At the HSE06 level, Sn$_{Te}$ in t-tellurium (Δμ$_i$ = 0 for all elements, relative to the elemental phases) (remark: an unsure finite-size correction; not checked against measurements) shows a defect formation enthalpy with the Fermi energy at midgap of 0.18 eV, a preferred defect charge q with the electron chemical potential at mid-gap of -2 e, an E$_{form}$ at the VBM (q = 0) of 0.64 eV, an E$_{form}$ at the VBM (q = -1) of 0.72 eV and an E$_{form}$ at the VBM (q = -2) of 0.90 eV. At the HSE06 + one-dimensional multiphonon theory level, the In$_{Si}$-B$_{Si}$ associate in silicon-I (total magnetization (μB): 0 for q = 0, 1 for q = -1) (remark: the spin is unsure; from an extrapolated curve; near or past the s-wave limit, so it only shows fast capture; such values missed their lab check badly, and real capture can be far faster) shows a direct nonradiative multiphonon hole capture cross section at T = 300 K, initial charge state -1 of 9.7e-14 cm², a direct nonradiative multiphonon hole capture cross section at T = 150 K, initial charge state -1 of 7.8e-14 cm², a direct nonradiative multiphonon hole capture cross section at T = 450 K, initial charge state -1 of 1.1e-13 cm², a direct multiphonon hole capture coefficient at 300 K for the defect in charge state -1 of 1.5e-06 cm³/s and an apparent activation energy E$_σ$ for hole capture at charge -1, from the cross-section near 300 K of 0.01 eV. At the PBEsol on rescaled r2SCAN geometries level, a free-standing (110) slab, 0.7 nm thick, of tetragonal titanium aluminide (No. 123) (5-atomic-layer film, symmetric Al termination, indexed in the four-atom cell setting) (remark: not checked against measurements) shows an energy per atom relative to the bulk crystal at 0 K (excess atoms referenced to Al metal) of 0.405 eV atom⁻¹ and an E$_{excess}$/A$_{nominal}$ at 0 K (surplus atoms vs. metallic Al) of 1.44 J m⁻². At the rev-vdW-DF2 level, the elementary step CH$_3$C(N)NC* → CH$_3$CN* + CN* on CoAl(110) with mixed Al/Co termination (remark: not checked against measurements; the program warned about an electronic state) shows an energy change of the surface reaction, each species adsorbed on its own of -0.36 eV. At the scalar-relativistic CCSD(T) level, the isolated neutral Na–Pt diatomic system (lowest electronic state found, relative to the separated-atom limit) (remark: not checked against measurements; lacks spin-orbit coupling, which matters here) shows an energy relative to the separated atoms at R = 0.9 Å of 159.2 eV, an energy relative to the separated atoms at R = 1 Å of 100.2 eV, an energy relative to the separated atoms at R = 1.1 Å of 63.28 eV, an energy relative to the separated atoms at R = 1.2 Å of 40.18 eV, an energy relative to the separated atoms at R = 1.3 Å of 25.01 eV and an energy relative to the separated atoms at R = 1.4 Å of 15.45 eV. At the r2SCAN+rVV10 level, MoF$_6$ adsorbed on Ir(111)-(2×2)-O with 0.25 ML O in fcc hollows (molecular adsorbate, areal density 0.98 nm⁻²) (remark: partly dissociated, with a bond stretched by over 18%; a bond of the surface opens) shows a min. d(F–Ir), adsorbate F to surface Ir of 2.01 Å, a min. d(Mo–O), adsorbate Mo to surface O of 1.77 Å and a largest change in d(Mo–F) from the free to the adsorbed molecule of 0.424 Å. At the HSE06 level, the H$_{i}$-B$_{Si}$ associate in 4H-silicon carbide (4H polytype, charge -1, spin 1/2, on the hexagonal site of Si, about C3v symmetry, nucleus: H with 1 C at 1.09 Å, part of the defect, 1.71 Å from the atom with the most spin) shows a ¹H Fermi contact coupling of -13.7 MHz, an axial component b of the ¹H hyperfine tensor (with A∥ = a + 2b) of 10.7 MHz, a net spin within the atom's Voronoi cell of 0.033 electrons, a s contribution to the site's PAW-sphere spin magnetisation of -0.003 electrons and an integrated p spin density inside the atomic PAW sphere of 0.005 electrons. At the a mean-field microkinetic model on r2SCAN+rVV10//rev-vdW-DF2 (worse than guessing on published processes) level, thermal ALD of Mo on Mo(321) from MoOCl4, then O2 (doses: 10 Pa for 2 s then 100 Pa for 10 s, with 5 s purges) (remark: this model missed its lab check; every site acts as a step edge in the model; saturation is unsure, as dense layers rebuild the surface; no growth of Mo, with solid MoO2 favoured; that may be false, as this functional puts deposition too far uphill) shows a net growth per cycle of molybdenum at a deposition temperature of 100 °C of 0.00 atoms/nm², a net growth per cycle of molybdenum at a deposition temperature of 200 °C of 0.00 atoms/nm², a net growth per cycle of molybdenum at a deposition temperature of 300 °C of 0.00 atoms/nm² and a net growth per cycle of molybdenum at a deposition temperature of 400 °C of 0.00 atoms/nm². According to r2SCAN+rVV10, (Sc, Ta) co-doped SrHfO$_3$ perovskite (1 Sc and 1 Ta on Hf sites per 8 f.u.) (lowest-energy configuration found, relaxed to zero stress, space group P$\bar{1}$) (remark: not checked against measurements) has a VBM O fraction of 0.94, a Ta weight at the conduction band minimum (CBM) of 0.49, a Hf weight at the conduction band minimum (CBM) of 0.36 and an O weight at the conduction band minimum (CBM) of 0.10. According to r2SCAN-D4//ωB97X-D3(BJ), the reaction HfF$_3$(NH$_2$)(g) + e⁻ → HfF$_2$(NH$_2$)(g) + F⁻(g) (remark: not checked against measurements) has an E$_{th}$ (thermochemical, 0 K) of 3.58 eV. According to PBE0-D3(BJ)//ωB97X-D3(BJ), gaseous LuF2 (name: lutetium difluoride) (remark: not checked against measurements) has a vertical ionization potential of 7.15 eV, an AIE of 7.04 eV, an EA (vertical) of 1.29 eV, an EA_adiab of 1.32 eV and an anion vertical detachment energy of 1.39 eV. According to r2SCAN ΔSCF on HSE06 geometries, a Hf atom (bonded to 5 O at 2.02 to 2.34 Å and 1 Hf at 3.43 Å; 1.9 Å from the defect's centre; 2.2 Å into the amorphous HfO2 from the interface) at an O vacancy (charge 0; 3.1 Å into the amorphous HfO2 from the interface) in a stack of a-HfO$_2$ on a-Al$_2$O$_3$ (remark: atoms' shifts narrowly missed their lab check; one small model of the interface; the frozen core made Hf's shifts 21% too large in test molecules) has a hafnium 4f binding energy minus its average over the interior of the amorphous HfO$_2$ lacking the defect of -0.06 eV. According to r2SCAN + T-matrix and Boltzmann transport, O$_{i}$ in wurtzite aluminum nitride (orientation-averaged, 1E20 defects/cm3, defect charge +1 e, 1 unpaired e⁻, free-carrier scattering not included) (remark: this method missed its lab check on dopants that give free carriers; the defect's scattering is probably a little low; leaves out scattering by the defect's spin or reorientation) has a κ$_{lat}$(200 K) of 298 W m⁻¹ K⁻¹, a κ$_{lat}$(400 K) of 138 W m⁻¹ K⁻¹ and a κ$_{lat}$(600 K) of 93.2 W m⁻¹ K⁻¹. According to r2SCAN, the (41-52) twin boundary in hcp Ru has a minimum Ru-Ru distance of 2.27 Å. According to r2SCAN, an a-InGaZnO$_4$ model prepared by cooling at 3 K/ps (free of defects) (remark: such values missed their lab check; a learned potential made the glass) has a mean absolute ¹⁷O quadrupolar coupling constant C_Q averaged over 7 quenched samples of 3.64 MHz, a minimum over 7 quenched structures of the average absolute quadrupolar coupling C_Q for ¹⁷O of 3.33 MHz, a ¹⁷O NMR quadrupolar coupling C_Q (mean absolute value, maximum over 7 melt-quench models) of 3.84 MHz, a scatter (1σ) of the mean size of the quadrupole coupling C_Q of ¹⁷O (over 7 quenched samples) of 0.16 MHz, a mean size of the quadrupole coupling C_Q of ⁶⁷Zn (mean over 7 quenched samples) of 21.7 MHz and a mean size of the quadrupole coupling C_Q of ⁶⁷Zn (lowest of 7 quenched samples) of 20.6 MHz. At the r2SCAN level, a Ga atom (bonded to 4 O; 2.55 Å from the defect) at interstitial H (charge +1; as a hydroxyl; nearest metals Ga at 2.6 Å, In at 2.6 Å, Ga at 2.7 Å, In at 2.8 Å and In at 3.0 Å) in a-InGaZnO (In:Ga:Zn = 2:3:1) (remark: such values missed their lab check; a learned potential made the glass) shows a ⁷¹Ga quadrupolar coupling constant C_Q of -24.8 MHz and a quadrupolar asymmetry of 0.59. According to r2SCAN on r2SCAN+rVV10 geometries, F replacing a host O atom at the 180° domain wall lying in the (11$\bar{2}$0) plane of ferroelectric LiNbO$_3$ (R3c) (Y-wall, charge state +1, defect site (0.875, 0.25, 0.625) in rhombohedral coordinates of the non-polar reference structure, 82 Å² wall area per defect) (remark: not checked against measurements; uncorrected for its images' field, which can attract the wall) has a defect–wall interaction energy, with attraction counted as positive of 0.060 eV and a magnitude of ΔE between the domains on either side of the wall of 0.000 eV. According to one-shot HSE06 on r2SCAN+rVV10 orbitals and geometries, a slab model of the tetragonal HfO$_2$ (001) surface (P42/nmc, free-standing, 4 cation layers) (top and bottom surfaces each with 2 H$_2$O added per 25 Å², Miller indices of the 3.6 × 3.6 × 5.2 Å cell) (remark: not checked against measurements; the film left that phase as it relaxed, and what it became depends on the search; sensitive to the arrangement of H; the k-mesh can miss a band edge) has an ionisation potential averaged over the two faces of 7.13 eV, a χ (mean of both faces) of 0.79 eV and a computed VBM–CBM gap (counting any surface states) of 6.34 eV. According to PBEsol, the band of the N-H stretch of weakly hydrogen-bonded NH bonded to two Si (one mode per cell) at the reacting site after the step N-H* + MoF6 → N-MoF5* + HF on (0001) face of beta-Si$_3$N$_4$ carrying 6.0 NH$_2$ sites and 6.0 NH sites per nm² (simulation cell of 1.5 nm²) (remark: such values missed their lab check in r2SCAN+rVV10; the product may have lower forms) has a harm. freq. of 3336 cm-1. According to r2SCAN, trigonal lanthanum(III) oxide (No. 164) (A-type structure, in shear on (0001) along [-12-10], other stresses relaxed) (remark: the structure may change to another form before the highest stress; the indices depend on the axes' setting, which may be turned 180° about c from the usual one; on a k-mesh that may miss the band edges) has a computed band gap at 45.5% shear strain of 3.33 eV and a computed band gap at 49% shear strain of 3.17 eV. According to r2SCAN, interstitial H in zinc-blende SiGe (F-43m) (an ordered alloy, in its lowest form at each charge) (remark: not checked against measurements) has a trace of the relaxation volume tensor for q = -1, E$_F$ at the VBM of 1.6 Å³, a V$_{rel}$ (q = -1, E$_F$ = CBM) of 4.4 Å³, a biaxial strain coefficient of the formation energy ((001) plane, tensile strain positive) in charge state -1, Fermi energy at the valence-band maximum of -11 meV/%, a rate of change of the formation energy with uniaxial-stress tensile strain along [110], q = -1, Fermi energy at the valence band edge, lowest value over orientations of -12 meV/% and a max. dE_f/dε over orientations (uniaxial stress ∥ [110], tensile ε > 0, q = -1, E$_F$ = E$_{VBM}$) of 1 meV/%. At the LDA on r2SCAN+rVV10 geometries level, a monoclinic P21/c Hf$_{0.5}$Zr$_{0.5}$O$_2$ (001) film sandwiched between short-circuited Mo(110) electrodes (8 cation planes thick, ordered alloy, clamped to the polar phase's lattice, twofold axis a along the polar phase's long axis, bcc Mo strained to fit the film, abrupt single-domain model) (remark: the same calculation in HSE06 missed its lab check) shows an electron barrier height averaged over both interfaces of 0.78 eV and an average p-type Schottky barrier height of the two interfaces of 2.95 eV. According to CCSD(T)//PBE0-D3(BJ), the gas-phase reaction YBr3 → YBr2 + Br (remark: not checked against measurements) has a DH_298 (bond dissociation enthalpy) of 450.8 kJ mol⁻¹. At the r2SCAN-D4//ωB97X-D3(BJ) level, the gas-phase addition of NH$_3$ to MoO$_2$I$_2$ to form Mo(NH$_2$O)(OH)I$_2$ (remark: not checked against measurements; part of the path wasn't followed, so the barrier may be higher) shows an enthalpy of the transition state at 298 K relative to the separated reactants for step 2 of 2 on the triplet pathway of 306.2 kJ mol⁻¹.